ZrSiO4 [I4_1/amd, tetragonal], phosphorus incorporated on the silicon sublattice adjacent to an oxygen monovacancy (P_Si–V_O), charge 0, spin 1/2, about Cs symmetry, nucleus: Zr with 7 O at 2.15 to 2.29 Å, with the most spin
functional: HSE06
remark: hardly checked against measurements for such a metal; much of the isotropic part may be the PAW potential's error; the isotropic part is numerically unsure by about 3 MHz; the orbital term is left out, and may be large; the isotropic part lacks core polarization
principal ⁹¹Zr hyperfine value (smallest in size): 7.92 MHz
principal ⁹¹Zr hyperfine value (middle in size): 39.5 MHz
principal ⁹¹Zr hyperfine value (largest in size): 71.1 MHz